| Formula | Case | Functional | Remark | Energy change from the stoichiometric interface (relative to H2 at 0 K, uncorrected) [eV per H added] |
|---|---|---|---|---|
| MFM capacitor at V = 0 (film: Pca21 Hf0.5Zr0.5O2 (001), both electrodes: Mo (110)) | monodomain layer 8 cation planes thick, ordered cation sublattice, abrupt junctions, bcc Mo strained to be commensurate with the layer, P measured from cubic fluorite, H-rich upper interface (1/2 extra per outermost cation), polarized toward it | PBEsol on r2SCAN+rVV10 geometries | not checked against measurements; includes any change in the interface's reconstruction | -0.77 |